Simulation summary

near-interfacial oxygen vacancy in the HfO2/Ge(001) system, in amorphous HfO2, 0.4 Å from interface 1, where the upper (001) face of Ge meets HfO2 by DFT-r2SCAN (remark: one site in one model; one charge is only metastable; the same calculation in HSE06 missed its lab check) -> trap energy ET − EV for the 0/-2 transition, referenced to the Ge valence band 0.50 eV
interstitial O in the GeO2/Ge(001) interface region, site in a-GeO2 at 0.6 Å from interface no. 1, coordinated by 2 Ge in the 0 state and by 2 Ge in the -2 state by DFT-r2SCAN (remark: one site in one model; one charge is only metastable; the defect moves or rebonds away from this site; the same calculation in HSE06 missed its lab check) -> trap energy ET − EV for the 0/-2 transition, referenced to the Ge valence band 0.81 eV